{"formula": "SnSc2S", "sg": "No. 166", "xc": "r2SCAN meta-GGA", "calculated band-gap energy [eV]": 0.0}
{"formula": "LuOAt", "sg": "No. 129", "xc": "HSE06 hybrid DFT", "calculated band-gap energy [eV]": 3.4}
{"formula": "C6H6AgN3O4", "sg": "No. 14", "xc": "HSE06 hybrid DFT", "calculated band-gap energy [eV]": 4.9}
{"formula": "Ti8GaGe2", "sg": "C2/m", "xc": "r2SCAN meta-GGA", "calculated band-gap energy [eV]": 0.0}